r²SCAN molecular dynamics gives the recoil ejection of H from the surface of β-Si3N4(0001) with 6.0 Si-H and 6.0 NH per nm² (T = 0 K, cell area A = 1.50 nm², E_recoil = 4.375 eV, outward and ⊥ surface, outermost H bound to 1 surface Si, single trajectory) a local magnetic moment in the atomic spheres of the H at 1.94 fs of 0.00 Bohr magnetons, a local magnetic moment in the atomic spheres of the H at 4.3 fs of 0.00 Bohr magnetons, a local magnetic moment in the atomic spheres of the H at 7.55 fs of 0.26 Bohr magnetons, a local magnetic moment in the atomic spheres of the H at 11.97 fs of 0.32 Bohr magnetons and a local magnetic moment in the atomic spheres of the H at 17.65 fs of 0.35 Bohr magnetons.

r²SCAN molecular dynamics predicts that the recoil ejection of H from the surface of dimerized Si(100) (2×1) precovered with one H per dimer atom and loaded with an additional 0.8 HCl per nm² (H coordinated to 1 Si of the surface and sitting 0.49 Å below the top atom, one run after a 3.693 eV kick straight out along the normal, lateral cell area 1.18 nm², 0 K) has a local magnetic moment in the atomic spheres of the H at 2.14 fs of 0.00 Bohr magnetons, a local magnetic moment in the atomic spheres of the H at 4.95 fs of 0.00 Bohr magnetons, a local magnetic moment in the atomic spheres of the H at 9.2 fs of 0.32 Bohr magnetons and a local magnetic moment in the atomic spheres of the H at 15.28 fs of 0.36 Bohr magnetons.